Calculated properties

Compound, Symmetry, Case, Theory, Volume [Å³ per atom]
orthorhombic Ir1 N2 Pb2 Rh1, Pmmm, -, DFT-r2SCAN, 18.8
tetragonal Cu1 Pt1, P4/mmm, -, DFT-PBEsol, 13.3
rhombohedral Bi2 Ge2 Se5, R3m, -, rVV10, 28.0
orthorhombic Al1 In3 P3 Sb1, Pmm2, +1% biaxial strain in the (100) plane, r²SCAN50, 26.0
HfIn2Tl, I-4m2, -, DFT-r2SCAN, 22.6
tetragonal B1 Dy1 Pt1 Rh2, P4/mmm, -, DFT-r2SCAN, 15.0
Al5Bi3Se3, Pmm2, -, PBEsol+D3(BJ), 28.2
cubic Si1 W1, P2_13, -, DFT (LDA), 14.1